DFT results

| compound | symmetry | system | method | result |
|---|---|---|---|---|
| GaBP2 | P-4m2 | Si substituting for Ga, 25% Si | r²SCAN | calculated maximum gap around the Fermi energy 0.425 eV; calculated electronic gap between occupied and empty levels 0.000 eV |
| Rh2O3(II)-type alumina | - | (010) slab, film thickness 7.2 Å | PBEsol | ionization potential (IP) 6.4 eV |